formula & symmetry & case & theory & remark & result & expt. \\
\hline
CaRh$_2$B$_2$ & Fddd & - & r²SCAN & - & electron-phonon resistivity at 300 K 39.0 uOhm cm & - \\
Ba$_3$(PSe$_4$)(PO$_4$) & P-1 & - & r²SCAN & - & vibrational contribution to the free energy at 50 K 51 meV atom⁻¹; vibrational contribution to the free energy at 100 K 46 meV atom⁻¹; vibrational contribution to the free energy at 200 K 26 meV atom⁻¹; vibrational contribution to the free energy at 298 K -4 meV atom⁻¹; vibrational contribution to the free energy at 600 K -132 meV atom⁻¹; vibrational contribution to the free energy at 1000 K -358 meV atom⁻¹ & - \\
L21 Fe$_2$TiSi & - & - & r²SCAN & - & band center of the strongest IR absorption 314 cm^-1; integrated intensity of the strongest infrared absorption band 5565 km/mol; IR intensity summed over all modes 6392 km/mol; wavenumber of the highest-lying longitudinal polar phonon 443 cm^-1 & - \\
MgFeSiO$_4$ olivine & - & - & r2SCAN+U & - & E_above_hull 0.0 meV atom⁻¹; mass per unit volume 3.81 g cm⁻³ & - \\
Pb2UO2(PO4)2 & P-1 & - & r²SCAN & without LO-TO splitting & ω$_{max}$(Γ) 1077 cm^-1 & - \\
Ga-1212 (Sr$_2$YCu$_2$GaO$_7$) & - & - & r²SCAN & - & highest lattice vibrational frequency 706 cm^-1; highest LO phonon frequency at Γ 701 cm^-1; average phonon frequency ⟨ω⟩ 297 cm^-1; Debye temperature Θ$_D$ based on the mean phonon frequency ⟨ω⟩ 570 K; largest phonon DOS gap 0 cm^-1; zero-point energy 55.3 meV atom⁻¹ & - \\
MgGe2O5 & P-1 & at 600 K & r²SCAN & - & lattice component of thermal conductivity (κ$_l$) 4.4 W/(m K); lattice thermal conductivity without isotope scattering 4.4 W/(m K); polycrystalline lattice thermal conductivity (100 nm grain size) 3.6 W/(m K); thermal diffusivity of the lattice 1.2 mm²/s; C$_V$ 3.69 MJ/(m³ K); heat-capacity-weighted anharmonic linewidth (% of frequency) 3.5 & - \\
marcasite-type RuTe2 & Pnnm & electrons & r2SCAN + SOC & The undoped crystal's own electrons and holes change the coefficient by 10 μV/K or more up to 10¹⁹ per cm³ at 600 K and up to 10¹⁹ at 900 K, and the second set's often at heavier doping and lower temperature too. Those values, of which some even have their sign reversed, hang on the gap, and on giving electrons and holes the same relaxation time. r2SCAN usually makes a gap too narrow. HSE06 gives these bands a gap of 0.97 eV & (PF/τ)_max (300 K) 14 ×10¹⁰ W/(m K² s); (PF/τ)_max (600 K) 54 ×10¹⁰ W/(m K² s); (PF/τ)_max (900 K) 93 ×10¹⁰ W/(m K² s) & - \\
barite-type BaCrO$_4$ & - & - & HSE & - & ε$_∞$ 3.31; index of refraction (n) 1.82; refractive index anisotropy (Δn) 0.008; reflectance R (hν < E$_g$) 0.084; electronic polarizability volume 9.59 Å³ per formula unit & refractive index = 1.96 (hashemite, at 589 nm, orthorhombic) \\
C$_{12}$H$_6$N$_4$O$_2$Zn & Pc & positive charge carriers (holes) & HSE06 + SOC & - & thermoelectric power at 300 K and a carrier density of 1e+18 cm⁻³ 586 μV/K; thermoelectric power at 300 K and a carrier density of 1e+19 cm⁻³ 388 μV/K; thermoelectric power at 300 K and a carrier density of 1e+20 cm⁻³ 194 μV/K; thermoelectric power at 300 K and a carrier density of 1e+21 cm⁻³ 41 μV/K & - \\
defect chalcopyrite HgGa2Te4 & I-4 & holes & r2SCAN + SOC & The undoped crystal's own electrons and holes change the coefficient by 10 μV/K or more up to 10¹⁸ per cm³ at 900 K, and the second set's often at heavier doping and lower temperature too. Those values hang on the gap, and on giving electrons and holes the same relaxation time. r2SCAN usually makes a gap too narrow. HSE06 gives these bands a gap of 1.25 eV & (PF/τ)_max (300 K) 5.5 ×10¹⁰ W/(m K² s); (PF/τ)_max (600 K) 19 ×10¹⁰ W/(m K² s); (PF/τ)_max (900 K) 35 ×10¹⁰ W/(m K² s) & - \\
LaScGeO$_5$ & C2/c & - & r²SCAN & - & static dielectric constant 21.4 & - \\
ordered BeTe$_{0.75}$Se$_{0.25}$ & P-4m2 & free carriers (electrons) & r2SCAN + SOC & - & thermoelectric power at 300 K and a carrier density of 1e+18 cm⁻³ -409 μV/K; thermoelectric power at 300 K and a carrier density of 1e+19 cm⁻³ -223 μV/K; thermoelectric power at 300 K and a carrier density of 1e+20 cm⁻³ -98 μV/K; thermoelectric power at 300 K and a carrier density of 1e+21 cm⁻³ -30 μV/K & - \\
tetragonal B2 C2 Er1 & P4/mbm, no. 127 & - & HSE & - & undoped Seebeck coefficient at 300 K in the density-of-states scattering model -3 μV/K; undoped Seebeck coefficient at 600 K in the density-of-states scattering model -3 μV/K; undoped Seebeck coefficient at 900 K in the density-of-states scattering model -1 μV/K & - \\
Cs2NaTlF6 & Fm-3m & - & r²SCAN & - & minimum Tl–F interatomic distance 2.18 Å; minimum Na–F interatomic distance 2.32 Å; minimum Cs–F interatomic distance 3.18 Å & - \\
Hf2Pt2GaSb & I-42d & electrons & HSE06 + SOC & - & thermoelectric power at 300 K and a carrier density of 1e+18 cm⁻³ -515 μV/K; thermoelectric power at 300 K and a carrier density of 1e+19 cm⁻³ -323 μV/K; thermoelectric power at 300 K and a carrier density of 1e+20 cm⁻³ -169 μV/K; thermoelectric power at 300 K and a carrier density of 1e+21 cm⁻³ -50 μV/K & - \\